Formula  Case  Functional  Remark  Result
Co impurity at a coherent Rh(111)–Ru(0001) interface  A = 0.75 nm² per solute, coincidence lattice of 1:1 surface meshes, azimuthal rotation 0°, Ru strained by -0.6% and -0.6%  RPBE  not checked against measurements; an idealized interface, with no sites tried inside the Ru  lowest segregation energy, referenced to a substitutional site in bulk Rh (negative values favour segregation) 0.03 eV
In at the Rh(111)/β-Si3N4(0001) coincidence interface  most open Rh site, solute density 1/1.56 nm⁻², coincidence cell 25:3, twist 30°, ε(Si3N4) = 2%, 2%  r2SCAN  not checked against measurements; an idealized interface, with no sites tried inside the Si3N4  solute segregation energy, referenced to a substitutional site in bulk Rh (negative values favour segregation) -0.76 eV
Zr at the coincidence interface of Rh(111) with Si-terminated 3C-SiC(111)  one solute atom per 0.75 nm², matched at 4:3 surface cells, rotated by 30°, SiC strained by 0.7% and 0.7%  r2SCAN  not checked against measurements; an idealized interface, with no sites tried inside the SiC  lowest segregation energy, referenced to a substitutional site in bulk Rh (negative values favour segregation) -0.31 eV